Calculated properties

Ge2SeTe, 2D sheet, +2% equibiaxial in-plane strain by rev-vdW-DF2 → conduction-band effective mass 0.23 m₀
AuIn2Sb2 in P-3m1, at 1 GPa by SevenNet-l3i5 (machine-learned potential) → average volume per atom 25.0 A^3/atom